DFT results

formula; space group; theory; enthalpy of mixing ΔH_mix from the I41/amd end members LaNbO4 and LaAsO4 [meV/atom]
La2NbAsO8; I-4m2; r2SCAN+rVV10; 1.086